binary-encounter-Bethe (BEB) theory on Hartree-Fock orbitals with an ωB97M-V threshold predicts that gaseous WOCl4(NCMe) (name: (acetonitrile)tetrachlorooxotungsten) (remark: not checked against measurements; Hartree-Fock's electronic state may differ from DFT's) has an electron-impact TICS at 12 eV of 0.203 Å², an electron-impact TICS at 15 eV of 2.18 Å², an electron-impact TICS at 20 eV of 7.19 Å², an electron-impact TICS at 30 eV of 14.6 Å², an electron-impact TICS at 50 eV of 21.1 Å² and an electron-impact TICS at 70 eV of 22.6 Å².
HSE06-D3(BJ) on r2SCAN+rVV10 geometries gives a parallel-stacked heterobilayer of CdBr<sub>2</sub> on InSe sliding from the AbbA BcA to the AbbA CaB configuration (stacking listed bottom to top, anions in uppercase, layers strained to a common in-plane lattice constant) (remark: not checked against measurements) a change in the electrostatic potential step (top vacuum minus bottom vacuum) of -4.5 mV and a reversible 2D polarisation P<sub>⊥</sub> (half the absolute change in perpendicular dipole moment per unit area) of 0.020 pC/m.
rev-vdW-DF2 on r2SCAN+rVV10 geometries predicts that GaSe monolayer, free-standing, with one top-side Se point vacancy and one Ca atom (remark: not checked against measurements; from below, a trap on the path costs more to leave) has an activation energy for passing through the sheet from above, starting from the landing site of 0.82 eV and a crossing barrier from the lower face to the upper face, with the landed adatom as initial state of 0.67 eV.
DFT-r2SCAN gives wurtzite Al0.83Sc0.17N with Y on 4.17% of the cation sites (stress-free, one quasi-random Al38Sc8Y2N48 cell, single domain) (remark: the same calculation in r2SCAN+rVV10 missed its lab check) a piezoelectric coefficient d<sub>33</sub> of 10.6 pm/V, a piezoelectric coefficient d<sub>31</sub> of -4.2 pm/V, a piezoelectric coefficient d<sub>15</sub> of -3.0 pm/V and an effective d33,f of a film clamped by its substrate, along c of 6.88 pm/V.
HSE06 on r2SCAN geometries predicts that an O atom (bonded to 3 In and 1 Ga; to 2 In and 1 Ga without the defect; 3.55 Å from the defect) at interstitial H (charge +1; as a hydroxyl; nearest metals In at 2.5 Å, In at 2.7 Å, In at 2.7 Å, In at 2.9 Å and In at 3.2 Å) in non-crystalline In-Ga oxide of metal composition In:Ga = 3:1 (remark: such values missed their lab check; a learned potential made the glass) has a ¹⁷O quadrupolar coupling constant C_Q of 4.69 MHz.
r2SCAN+rVV10 gives initially clean bixbyite In<sub>2</sub>O<sub>3</sub>(111) after adsorption of 10.1 HCl/nm² (1.78 nm² surface cell) (remark: a rebuilt layer, which a real surface needn't reach) a mean Bader charge on the unmodified surface, lifted O bonded to 2 added H of -1.27 e, a ⟨q<sub>Bader</sub>⟩ after modification, lifted surface O bonded to 2 added H of -1.22 e, a ⟨d(O–In)⟩ before modification (unbroken back bonds, lifted surface O bound to 2 added H) of 2.117 Å and a mean d(O–In) of intact back bonds after modification (lifted surface O bearing 2 added H) of 2.260 Å.
LAK ΔSCF on r2SCAN geometries predicts that an O atom (bonded to 1 Si at 1.67 Å and 2 Hf at 2.11 to 2.28 Å; bonded to the added Si; 2.0 Å into the monoclinic HfO2(010) from the electrode's outer plane) at Si on Ti's site (0.4 Å outside the electrode's outer plane) in a stack of monoclinic HfO2(010) between TiN(001) electrodes with 3.7 more O per nm² (remark: atoms' shifts narrowly missed their lab check; one small model of the interface; the shift's zero is unsure by a few tenths of an eV) has a BE(O 1s) − mean BE(O 1s in defect-free monoclinic HfO<sub>2</sub>(010), 3–5.5 Å from the metal) of 0.67 eV.
scalar-relativistic MP2 predicts that an isolated system of one neutral silicon atom and one neutral bromine atom (CM-frame energies, classical scattering off the repulsive wall of the lowest electronic state found) (remark: not checked against measurements) has a momentum-transfer cross section at 100 eV of 3.67 Å², a momentum-transfer cross section at 300 eV of 2.06 Å², a momentum-transfer cross section at 1000 eV of 1.02 Å² and a momentum-transfer cross section at 3000 eV of 0.470 Å².
ωB97M(2)//PBE0-D3(BJ) gives the gas-phase reaction [Mg(NHtBu)2]2 → 2 Mg(NHtBu)2 (remark: not checked against measurements) a ΔH<sub>diss</sub> at 298 K of 255.1 kJ/mol.
DFT-PBEsol predicts that LiCu2Ge [Fm-3m] (remark: not checked against measurements) has an electron-phonon coupling constant λ of 0.350, a λ<sub>tr</sub> of 0.356 and a logarithmic mean phonon energy, ω<sub>log</sub> of 12.8 meV.
RPBE//rev-vdW-DF2 gives cyclo[CCCH<sub>2</sub>CH<sub>2</sub>CHCCH<sub>2</sub>CH]* → CCH<sub>2</sub>CH<sub>2</sub>CHCCH<sub>2</sub>CHC* on Ir(211) (remark: not checked against measurements) a reaction energy with each species adsorbed separately of -0.01 eV.
DFT-r2SCAN predicts that an O atom (bonded to 2 In, 1 Ga and 1 Zn; 3.26 Å from the defect) at an O vacancy (charge +2; the missing O was bonded to 1 In, 1 Ga and 1 Zn; nearest metals Zn at 2.0 Å, In at 2.3 Å, Ga at 2.9 Å, Zn at 3.2 Å and Ga at 3.3 Å) in low-density a-InGaZnO<sub>4</sub> (ρ = 4.75 g/cm³) (remark: not checked against measurements; a learned potential made the glass; without the cell's charged background, about 0.2 eV higher per unit of positive charge; with the core hole its sign may differ) has an O 1s BE shift (initial state only) vs. mean O BE of the defect-free film of 0.76 eV and an initial-state O 1s core-level binding energy shift relative to the same atom in the defect-free structure of 0.14 eV.
DFT-PBEsol gives polar Pca2₁ orthorhombic HfO<sub>2</sub> (film constrained in plane to the (011) net of the polar phase, biaxially strained by -2%, in its own energetically favored orientation) (remark: not checked against measurements) a shortest lattice parameter of the pseudocubic cell of 5.023 Å, a b<sub>pc</sub> (a<sub>pc</sub> ≤ b<sub>pc</sub> ≤ c<sub>pc</sub>) of 5.032 Å and a maximum pseudocubic lattice parameter of 5.124 Å.
PBE0-D3(BJ) gives the gas-phase reaction [Al(vinyl)3]2 → 2 Al(vinyl)3 (remark: not checked against measurements) a ΔH<sub>diss</sub> at 298 K of 111.4 kJ/mol and a ΔrS(298 K, 1 bar) of 172 J/(mol K).
r2SCAN+rVV10//rev-vdW-DF2 predicts that the reaction TaCp(CO)* → Ta(Cp)* + CO* on Al-terminated Al3Ta(110) (remark: the same calculation in rev-vdW-DF2 missed its lab check; a much lower path may exist; an earlier saddle may be higher) has an intrinsic activation energy of the surface step, from the adsorbed reactant of 1.86 eV.
ωB97M-V//ωB97X-D3(BJ) gives the ligand redistribution NbBr<sub>5</sub>(g) + AlH<sub>3</sub>(g) → NbHBr<sub>4</sub>(g) + AlH<sub>2</sub>Br(g) an Eckart tunneling coefficient of the highest-lying transition state at 100 °C of 1, an Eckart tunneling coefficient of the highest-lying transition state at 200 °C of 1, an Eckart tunneling coefficient of the highest-lying transition state at 300 °C of 1 and an Eckart tunneling coefficient of the highest-lying transition state at 400 °C of 1.